DFT results

Formula; Space group; Theory; Remark; Enthalpy of formation [eV/atom]; lab value
TiMoIrAg; Pmm2; PET-OMat-S (machine-learned potential); -; -0.06; -
Cd2HgZnSe4; Cm; PET-OMat-S (machine-learned potential); -; -0.53; -
Al2NP; P-4m2; PBEsol; -; -0.82; -
ordered Ga0.5Al0.5N; P3m1, no. 156; PBE; -; -0.93; -
zirconium molybdenum silicide ZrMoSi2; R-3m, no. 166; PBE; -; -0.26; -
InSb; P4/nmm; PET-MAD-S 1.6 (machine-learned potential); doubtful: it includes the strain energy of another functional's geometry; 0.00; InSb (F-43m): formation enthalpy = -30.5 kJ/mol (298.15 K)
N4 O4 Ta3 V1; Cm, no. 8; r2SCAN; -; -2.02; -
O4 Si1 Ti1; P63mc, no. 186; r2SCAN; -; -3.09; -